1. Ba4Nb3VO12 (space group Im-3m, No. 229): r2SCAN+U spectral position of the reflectivity minimum 540 nm, R at the reflectance dip 4 %
2. TiIr (space group Amm2, No. 38): r2SCAN meta-GGA spectral position of the reflectivity minimum 500 nm, R at the reflectance dip 52 %
3. Ca3Y5Se8 (space group R-3m): r2SCAN meta-GGA spectral position of the reflectivity minimum 510 nm, R at the reflectance dip 5 %
4. Sc6Cu5Zn (space group Cmmm): r2SCAN meta-GGA spectral position of the reflectivity minimum 480 nm, R at the reflectance dip 31 %
5. InTi3S6 (space group R-3, No. 148): r2SCAN meta-GGA spectral position of the reflectivity minimum 400 nm, R at the reflectance dip 21 %
6. gray tin (elemental tin): r2SCAN meta-GGA spectral position of the reflectivity minimum 580 nm, R at the reflectance dip 41 %
7. Y5Pt2Ge5 (space group C2/m, No. 12): r2SCAN meta-GGA spectral position of the reflectivity minimum 490 nm, R at the reflectance dip 42 %
8. Ti4VIr3 (space group Pmmm, No. 47): r2SCAN meta-GGA spectral position of the reflectivity minimum 420 nm, R at the reflectance dip 49 %
9. MgZn3 (space group Pmmn): r2SCAN meta-GGA spectral position of the reflectivity minimum 690 nm, R at the reflectance dip 73 %
10. Y6GeTe5 (space group C2/m): r2SCAN+rVV10 spectral position of the reflectivity minimum 700 nm, R at the reflectance dip 15 %
11. AgZnAl2 (space group C2/m, No. 12): r2SCAN meta-GGA spectral position of the reflectivity minimum 530 nm, R at the reflectance dip 74 %
12. CuPtS2 (space group Pmna): r2SCAN meta-GGA spectral position of the reflectivity minimum 460 nm, R at the reflectance dip 30 %